Computed values

HISS predicts that an O dangling bond (backed by two Hf) near the interface of amorphous HfO2 on monolayer MoS2 (1.5 Å into the amorphous HfO2 from interface 2) (remark: one site in one model; shallow levels aren't counted) has a stable charge with the Fermi level at the VBM of monolayer MoS2 of 1 e and a stable charge with the Fermi level at the CBM of monolayer MoS2 of -1 e.